According to r2SCAN+rVV10, a (130) slab of SrSbO2Cl (Cmcm) has a γ_surf of 0.55 J/m^2.
At the r²SCAN level, InHgLu (P63mc) shows a mean atomic volume of 23.9 Å3/atom.